formula & symmetry & theory & result \\
\hline
Y6AlBi2 & P-62m, hexagonal & r²SCAN+rVV10 & quadrupole coupling size (Bi) 41.1 MHz; highest NQR line (Bi) 6.86 MHz \\
NaNiHP2O7 & P-1, triclinic & r²SCAN+U & quadrupole coupling size (Ni) 6.50 MHz; highest NQR line (Ni) 3.28 MHz; field gradient Vzz (H) 1.41 ×10²¹ V/m²; field gradient's asymmetry (H) 0.25; quadrupole coupling size (H) 0.097 MHz; highest NQR line (H) 0.079 MHz \\
CaZr2Rh3 & P4/mmm, tetragonal & r2SCAN meta-GGA & quadrupole coupling size (Zr) 3.04 MHz; highest NQR line (Zr) 0.913 MHz \\
SrZn3Sb3 & R-3 & r²SCAN+rVV10 & quadrupole coupling size (Zn) 3.11 MHz; highest NQR line (Zn) 0.858 MHz; field gradient Vzz (Sb) -10.8 ×10²¹ V/m²; field gradient's asymmetry (Sb) 0.86; quadrupole coupling size (Sb) 142 MHz; highest NQR line (Sb) 38.3 MHz \\
Ti2Nb2VB6 & Cmmm, orthorhombic & r2SCAN meta-GGA & quadrupole coupling size (Nb) 29.7 MHz; highest NQR line (Nb) 4.95 MHz; field gradient Vzz (V) -3.91 ×10²¹ V/m²; field gradient's asymmetry (V) 0.85; quadrupole coupling size (V) 4.92 MHz; highest NQR line (V) 0.974 MHz \\
chalcopyrite copper aluminum selenide & - & r2SCAN meta-GGA & quadrupole coupling size (Al) 0.580 MHz; highest NQR line (Al) 0.174 MHz; field gradient Vzz (Se) -10.2 ×10²¹ V/m²; field gradient's asymmetry (Se) 0.82 \\
KNaGa2I4 & P2/m, monoclinic & r²SCAN+rVV10 & quadrupole coupling size (Na) 0.191 MHz; highest NQR line (Na) 0.109 MHz \\
La4ZnSe2S & P2/m, monoclinic & r²SCAN+rVV10 & quadrupole coupling size (S) 1.53 MHz; highest NQR line (S) 0.840 MHz \\
hydroxylborite (Mg3(BO3)(OH)3) & - & r2SCAN meta-GGA & quadrupole coupling size (H) 0.315 MHz; highest NQR line (H) 0.236 MHz; field gradient Vzz (B) 2.83 ×10²¹ V/m²; field gradient's asymmetry (B) 0.00; quadrupole coupling size (B) 2.78 MHz; highest NQR line (B) 1.39 MHz \\
Bi2PaMoO8 & Cmmm & r2SCAN meta-GGA & quadrupole coupling size (Mo) 11.0 MHz; highest NQR line (Mo) 3.26 MHz \\
V6MoCr & Cmmm & r2SCAN meta-GGA & quadrupole coupling size (Cr) 1.01 MHz; highest NQR line (Cr) 0.512 MHz \\
Tl2AgBrCl2 & Cmcm, orthorhombic & r²SCAN+rVV10 & quadrupole coupling size (Br) 105 MHz; highest NQR line (Br) 57.5 MHz; field gradient Vzz (Cl) 2.05 ×10²¹ V/m²; field gradient's asymmetry (Cl) 0.44; quadrupole coupling size (Cl) 4.05 MHz; highest NQR line (Cl) 2.09 MHz \\
strontium magnesium molybdenum oxide & I4/m, tetragonal & r2SCAN meta-GGA & quadrupole coupling size (Mg) 0.440 MHz; highest NQR line (Mg) 0.132 MHz; field gradient Vzz (Mo) 1.00 ×10²¹ V/m²; field gradient's asymmetry (Mo) 0.00; quadrupole coupling size (Mo) 0.531 MHz; highest NQR line (Mo) 0.159 MHz \\
V2Pd8Ga & C2/m, monoclinic & r2SCAN meta-GGA & quadrupole coupling size (Ga) 14.5 MHz; highest NQR line (Ga) 7.56 MHz \\
Ti2TaPtN & P4/mmm, tetragonal & r2SCAN meta-GGA & quadrupole coupling size (Ta) 2420 MHz; highest NQR line (Ta) 519 MHz; field gradient Vzz (N) 0.13 ×10²¹ V/m²; field gradient's asymmetry (N) 0.00; quadrupole coupling size (N) 0.063 MHz; highest NQR line (N) 0.047 MHz \\
La2Ag4ZnGa3 & P-4m2, tetragonal & r2SCAN meta-GGA & quadrupole coupling size (Zn) 0.408 MHz; highest NQR line (Zn) 0.122 MHz \\